Simulation summary

According to r²SCAN, Sn$_2$SiGe$_3$Se$_{12}$ (P1, #1) has an energy of mixing from SnGe2Se6 and SnSi2Se6 in the C2/c structure of -0.384 meV/atom.
At the r²SCAN level, SnSiGeSe6 (C2) shows an energy of mixing from SnGe2Se6 and SnSi2Se6 in the C2/c structure of -1.192 meV/atom.